First-principles data

Q: What does r²SCAN+rVV10 give for Ba$_{3}$Pd$_{2}$Bi$_{4}$ in C2/m, no. 12?
A: The nearest-neighbour Pd–Bi distance is 2.68 Å, the nearest-neighbour Ba–Pd distance is 3.26 Å and the nearest-neighbour Ba–Bi distance is 3.58 Å.

Q: What does r²SCAN+rVV10 give for LaCuSe$_{2}$ in P3m1, no. 156?
A: The nearest-neighbour Cu–Se distance is 2.42 Å and the nearest-neighbour La–Se distance is 2.93 Å.

Task: estimate the DFT (r2SCAN) result for Cu$_{3}$Al$_{2}$Se$_{6}$ in I-42d, no. 122.
Answer: nearest-neighbour Cu–Se distance 2.35 Å and nearest-neighbour Al–Se distance 2.37 Å

Task: estimate the DFT (r2SCAN) result for CsCuPdF$_{5}$ in Imma, no. 74.
Answer: nearest-neighbour Cu–F distance 1.93 Å, nearest-neighbour Pd–F distance 1.97 Å and nearest-neighbour Cs–F distance 2.92 Å

Task: estimate the r²SCAN+rVV10 result for Nb$_{2}$S in P4/nmm, no. 129.
Answer: nearest-neighbour Nb–S distance 2.53 Å

Q: What does DFT (r2SCAN) give for NiRhPd$_{2}$ in Cm, no. 8?
A: The nearest-neighbour Ni–Rh distance is 2.58 Å, the nearest-neighbour Ni–Pd distance is 2.64 Å and the nearest-neighbour Rh–Pd distance is 2.65 Å.

Q: What does r²SCAN+rVV10 give for C$_{5}$H$_{7}$N$_{5}$O$_{2}$S in P2$_{1}$/c, no. 14?
A: The nearest-neighbour C–H distance is 1.08 Å, the shortest N–N bond length is 1.12 Å, the nearest-neighbour C–N distance is 1.31 Å and the nearest-neighbour O–S distance is 1.42 Å.

Q: What does DFT (r2SCAN) give for VCoB3 in Cmcm?
A: The shortest B–B bond length is 1.72 Å, the nearest-neighbour Co–B distance is 2.02 Å and the nearest-neighbour V–B distance is 2.27 Å.